compound & space group & system & theory & remark & calculated VBM–CBM gap [eV] & experimental value \\
\hline
GeBiTe$_{3}$ & C2/m, #12 & - & hybrid DFT (HSE06) & - & 0.0 & - \\
MnCo$_{2}$Ni$_{2}$Pt$_{3}$ & Cm, #8 & - & PBEsol+DMFT & - & 0.0 & - \\
LaRu$_{2}$Sb$_{2}$ & - & (101) surface slab, about 8 Å thick, orientation given in the ordered crystal's axes, with bismuth in place of the outermost antimony & hybrid DFT (HSE06) & - & 0.0 & - \\
Ca2ScIn3O8 & Cm & - & hybrid DFT (HSE06) & - & 4.0 & - \\
In$_{3}$Al$_{2}$As$_{4}$Sb & Imm2, #44 & - & hybrid DFT (HSE06) & - & 0.9 & - \\
ordered FeSi$_{1.75}$Ge$_{0.25}$ & Imm2, #44 & - & DFT (PBEsol) & - & 0.2 & - \\
(10$\bar{1}$0)-oriented Sc$_{3}$PdAl$_{3}$Si$_{2}$ surface & P$\bar{6}$2m, #189 & 17.1 Å thick film & hybrid DFT (HSE06) & - & 0.0 & - \\
TaSiC2 & Cm & - & hybrid DFT (HSE06) & - & 0.0 & - \\
Ni$_{2}$Pd$_{2}$Cu & Cmcm, #63 & - & PBEsol+SOC & - & 0.0 & - \\
Li$_{2}$SrAg$_{2}$P$_{2}$ & R$\bar{3}$m, #166 & - & DFT (PBEsol) & - & 0.0 & - \\
Na$_{3}$GaH$_{6}$ & Fm$\bar{3}$m, #225 & - & GW (G₀W₀@HSE06) & - & 3.3 & - \\
IrCo5Al6 & Cmmm & (010) surface, 6.1 Å film & hybrid DFT (HSE06) & - & 0.0 & - \\
ScHfRuCo & F$\bar{4}$3m, #216 & - & DFT (PBEsol) & - & 0.0 & - \\
(001)-oriented NbAu$_{2}$ surface & I4/mmm, #139 & 6.0 Å thick film & DFT (r2SCAN) & - & 0.0 & - \\
MnB$_{4}$ & - & (010) surface slab, thickness ≈ 11 Å, Ga substituted for the outermost B & hybrid DFT (HSE06) & - & 0.0 & - \\
Nb8Fe & Fmmm & (010) surface, 4.8 Å film & hybrid DFT (HSE06) & - & 0.0 & - \\
In3Se4 & C2/m & (110) surface, 11.4 Å film & HSE03 & - & 0.0 & In3Se4 (phase not stated): optical gap 0.55 eV (approximate, self-doped n-type) \\
(110)-oriented KNaPdSe$_{2}$ surface & Cmc2$_{1}$, #36 & 14.3 Å thick film & DFT (r2SCAN) & doubtful: the gap is so narrow that the bands may be crossed or inverted & 0.0 & - \\
TaW2SnS8 & Cm & - & r2SCAN+D3(BJ) & - & 0.0 & - \\
(010)-oriented PtGeTe surface & Pca2$_{1}$, #29 & 12.6 Å thick film & HSE03 & doubtful: the gap is so narrow that the bands may be crossed or inverted & 0.1 & - \\
ZrNiBi & Cmcm & sheet, 1 layer & BEEF-vdW & - & 0.0 & - \\
(010)-oriented WMo$_{2}$Ge$_{6}$ surface & Immm, #71 & 16.4 Å thick film & optB88-vdW & - & 0.0 & - \\
CaNiSi3 & I4mm & - & HSE12s & - & 0.0 & - \\
TiTaPt$_{2}$Al$_{4}$ & Pmm2, #25 & - & hybrid DFT (HSE06) & - & 0.0 & - \\
(100)-oriented Ta$_{3}$Pd surface & Cmmm, #65 & 5.2 Å thick film & hybrid DFT (HSE06) & - & 0.0 & - \\
Sc$_{2}$PtPd & Fm$\bar{3}$m, #225 & - & DFT (LDA) & - & 0.0 & - \\
Mo4Cr5 & I4/mmm & (110) surface, 18.9 Å film & DFT (PBEsol) & - & 0.0 & - \\
Sr5CaO6 & C2/m & (010) surface, 10.8 Å film & hybrid DFT (HSE06) & - & 2.9 & - \\
NaAlF4 & Cmcm & - & hybrid DFT (HSE06) & - & 9.2 & - \\
(0001)-oriented Ru$_{2}$Co$_{5}$ surface & R$\bar{3}$m, #166 & 14.2 Å thick film & PBEsol+DMFT & - & 0.0 & - \\
(11$\bar{2}$0)-oriented SrMgGa$_{4}$ surface & P$\bar{6}$m2, #187 & 11.0 Å thick film & hybrid DFT (HSE06) & - & 0.0 & - \\
Ba3Pd2Ga2 & Immm & (100) surface, 4.3 Å film & hybrid DFT (HSE06) & - & 0.0 & - \\